Computed values

* CsCl-type cesium iodide [Pm-3m, No. 221], at p = 2 GPa: PBEsol+D3(BJ) electron effective mass 0.42 mₑ; vs lab value: CsI (CsCl type, Pm-3m) at ambient pressure: electron mass 0.42 m_e (band mass, not polaron mass)
* Cd3HgZn2Te6 [P3m1, No. 156], at p = 4.5 GPa: BLYP electron effective mass 0.07 mₑ
* brownmillerite Sr2In2O5: optB88-vdW electron effective mass 0.30 mₑ
* GaB5N6 [P-62m], -1.6% biaxial strain in the (11-20) plane: DFT-LDA electron effective mass 0.93 mₑ